DFT results

1. Hf$_{3}$PtS$_{8}$ (#10), 2D sheet, 1 layer: r²SCAN+D3(BJ) calculated bandgap 1.46 eV
2. Hf$_{2}$C (#166), (11$\bar{2}$0) surface plane, 6.5 Å film: mBEEF (remark: doubtful: it includes the strain energy of another functional's geometry) specific surface energy 2.73 J/m²
3. YScAs (#129): r²SCAN mean atomic volume 22.2 Å3/atom
4. zinc-blende AlP (F-43m): PBEsol+D3(BJ) mean atomic volume 20.0 Å3/atom
5. SrMg$_{2}$Pt (#160): GGA-PBEsol mean atomic volume 25.6 Å3/atom
6. Rb$_{2}$NbO$_{3}$F (#107), (100) surface plane, 10.0 Å film: r²SCAN ionization energy 3.76 eV
7. UB$_{2}$C (#51), (001) surface plane, 8.1 Å film: GGA-PBEsol density of states within about 0.2 eV of the Fermi energy 1.288 states/eV per atom
8. SrAgCu (#187): GGA-PBEsol mean atomic volume 23.5 Å3/atom